At the r2SCAN level, D022 Pd₃Ta (I4/mmm, #139) shows a unit cell dimension a of 3.894 Å and a c-axis lattice parameter of 8.009 Å. Experimentally, it has a = 3.89 Å (TiAl3 type (DO22)). At the r2SCAN level, Al₂In₄As₅Sb (P3m1, #156) shows a unit cell dimension a of 4.266 Å and a c-axis lattice parameter of 21.03 Å. At the GAM level, SnTiHfSe₅S (Cm, #8) (remark: doubtful: it includes the strain energy of another functional's geometry) shows a HfTiSnS₆–HfTiSnSe₆ mixing energy (Cm endmembers as reference) of -7.107 meV per atom. According to HSE03, In₅Ge (Cmmm, #65) has a density of states within about 0.2 eV of the Fermi energy of 0.400 states/eV per atom. According to r2SCAN, ZnRuMnV(110) (F-43m, #216) (t_film = 4.2 Å) (remark: doubtful) has an average distance from each atom to its closest neighbor of 2.474 Å, a distance between the top and bottom atomic planes of the slab of 2.617 Å and a min. internuclear distance of 2.422 Å. According to HSE06, Sc₂Te₃(010) (C2/c, #15) (t_film = 6.1 Å) has a computed Eg (direct) of 1.685 eV. At the HSE06 level, ordered CdS₀.₂Se₀.₈(100) (I-4m2, #119) (t_film = 8.5 Å) shows an electron affinity (EA) of 4.04 eV. At the PBEsol level, Ru₂SrGeAs (I4mm, #107) shows an E_f of -0.60 eV per atom.